V_O in low-density a-InGaZnO4 (5.24 g/cm³), mean of the values at the individual sites | HISS (remark: a learned potential made the glass; not checked against measurements) | E_a,min (single vacancy hop, q = +2): 0.78 eV
α-cristobalite SiO2(101) slab with single (Q3) silanols at a coverage of 4.9 nm⁻², O atom (in C6H19AlHfN3O2; bonded to H and Al; accepting an H bond from O) of the adsorbed product of the step Al-O-H* + Hf(NMe2)4 → Al-O-Hf(NMe2)3* + HNMe2 (earlier: AlMe3 monomer binds at O-H and loses Me as CH4, then H2O replaces the grafted group's Me with OH, releasing CH4 (twice)), 0.61 nm⁻² coverage | r2SCAN ΔSCF on r2SCAN+rVV10 geometries (remark: not checked against measurements; the product may have lower forms) | ΔBE(O 1s) vs. gas-phase H2O (reference O bonded to 2 H): -1.97 eV | O 1s initial-state shift vs. O bound to 2 H in H2O(g): 0.04 eV | final-state effect on the O 1s core-electron binding energy shift from O bonded to 2 H in gaseous H2O: -2.01 eV